First-principles data

| Crystal | Symmetry | Case | Functional | Remark | Ionization potential (IP) [eV] |
|---|---|---|---|---|---|
| Mg2ZnO3(001) | #71 | film thickness 13.5 Å | PBEsol | - | 4.36 |
| Ta2O5(010) | #65 | film thickness 13.1 Å | PBEsol | - | 5.69 |
| In2GaP3(100) | #119 | film thickness 10.1 Å | PBEsol | - | 5.14 |
| ordered Cd0.5Zn0.5Te(010) | #8 | film thickness 11.1 Å | PBEsol | - | 5.20 |
| rutile GeO2(100) | #136 | film thickness 11.2 Å | revPBE | - | 8.16 |
| TaAs(100) | #109 | film thickness 3.5 Å | HSE06 | - | 5.14 |
| BiInSe3 | #160 | 2D slab, 3-layer-thick film | LDA | doubtful | 5.31 |
| ordered InTe0.25Se0.25S0.5 | #6 | 2D slab, 2-layer-thick film | HSE06@PBE | doubtful | 5.83 |